DFT results

Compound  Case  Theory  Remark  ⁶⁷Zn quadrupole coupling C_Q (eQV_zz/h) [MHz]  ηQ
amorphous InGaZnO₄  Zn atom (bonded to 5 O; 3.53 Å from the defect) at an O vacancy holding one H (charge -1; as H on metal; the missing O was bonded to 3 In and 1 Ga; nearest metals Ga at 1.5 Å, Zn at 1.9 Å, Ga at 2.2 Å, Zn at 3.2 Å and Ga at 3.3 Å)  r2SCAN  such values missed their lab check; a learned potential made the glass; metals trap two of the electrons, and in HSE06 such forms are almost never as stable as charge +1  28.4  0.75